First-principles data

LAK on r2SCAN geometries run on amorphous In-Zn oxide (In:Zn = 1:1), O atom (bonded to 2 In and 1 Zn; 3.12 Å from the defect) at an O vacancy with one H 3.4 Å away (charge -1; as H on metal; the missing O was bonded to 3 In and 1 Zn; the metals nearest to the vacant site are Zn at 1.6 Å, In at 1.9 Å, In at 1.9 Å, In at 2.8 Å and In at 3.4 Å) (remark: such values missed their lab check; a learned potential made the glass; it may ionize in a larger cell; metals trap two of the electrons, and in HSE06 such forms are almost never as stable as charge +1) finished: nuclear quadrupole coupling constant C_Q of ¹⁷O = -5.64 MHz